First-principles data

1. W2MoGeSi5 [Cm]: PBEsol DOS near EF (about ±0.2 eV) 0.096 states/eV per atom
2. InAl2As2Sb [Cm]: PBE me* 0.05 m_e
3. Ba2TiHfO6 [Fm-3m]: revPBE calculated band gap 2.32 eV; vs lab value: BaHf0.5Ti0.5O3 (alloy, amorphous): optical gap = 4.6 eV (film, direct allowed transition fit, spectroscopic ellipsometry)
4. CoCuSi4 [R-3m]: AM05 DOS near EF (about ±0.2 eV) 0.274 states/eV per atom
5. Co3Cu3Cd2N2 [P-4m2], +2.4% biaxial strain in the (001) plane, other dimensions held: PBEsol magnetic moment 0.21 μB per atom
6. TaPtSe2Te2 [P3m1, No. 156]: LDA DOS near EF (about ±0.2 eV) 0.498 states/eV per atom
7. Al5P4Sb [I-4]: MACE-MPA-0 (machine-learned potential) atomic volume 22.2 Å³/atom
8. Ga2MoO6 [P42/mnm]: CHGNet 0.3.0 (machine-learned potential) frequency of the lowest Γ-point optical mode (negative values denote imaginary frequencies) 69.34 1/cm